First-principles data

| crystal | space group | system | theory | d$_{avg}$(N–W) for the second of two defect N atoms (3 W neighbors) [angstrom] | mean separation of one of the defect's two nitrogen atoms from 3 neighbouring tungsten atoms [angstrom] |
|---|---|---|---|---|---|
| 2H-WSe2 | P63/mmc | N on Se's site next to N on Se's site, 2H polytype, at the measured lattice, charge 0, Cs symmetry | HSE | 2.000 | 2.001 |